Calculated properties

[rev-vdW-DF2] Cu2VCl6 [R3]: highest spin moment of any atom = 1.330 Bohr magnetons